Calculations on Pb at the Σ5 (210)[001] symmetric tilt grain boundary in bcc Mo (substituting on the most open Mo site, one solute atom per 0.89 nm²) with r2SCAN (remark: this method missed its lab check) yield an E_seg relative to a substitutional site in bulk Mo (negative if bound) of -1.49 eV.